Calculated properties

crystal, symmetry, system, functional, remark, m_e* [m0]
C4H12Cl2PtS2, P21/c, -, SCAN, -, 1.32
RuFeP4, P2/m, +2% biaxial strain in the (001) plane, HSE06, -, 0.73
Al2N2OSZn2, "Pm, monoclinic", in the unit cell of Zn2Ga2N2SO, PBEsol, -, 0.23
AlInSe3, "Cmc21, orthorhombic", -, r2SCAN+D3(BJ), -, 0.21
BiHInTl, "P3m1, trigonal", -, r2SCAN+rVV10, -, 0.17
LaLuO3, "Imma, orthorhombic", -, PBEsol, -, 0.77
α-F2Kr, "I4/mmm, tetragonal", 2 GPa, HSE06+D3, -, 0.99
AsB5P2Sb2, "Imm2, orthorhombic", -, HLE17, -, 0.40
Ba2La2O5, P21/c, -, r2SCAN, doubtful, 1.93
O1-NiO2, -, under uniaxial strain of +1.6% in the [1-100] direction, rVV10, doubtful: it relaxed to a cell whose proportions differ from the given one's by over 8%, 0.74
Al3NO7, "R3m, rhombohedral", -, r2SCAN, doubtful, 7.30
cubic double perovskite O6Sr2WZn, -, -, r2SCAN+rVV10, -, 1.63